Computed values

| formula | symmetry | theory | magnetic moment per atom [Bohr magnetons per atom] |
|---|---|---|---|
| tetragonal AlYbLa2Br3 | P4/mmm | r2SCAN+rVV10 | 0.00 |
| Mg4Ti3O10 | C2 | DFT-r2SCAN | 0.00 |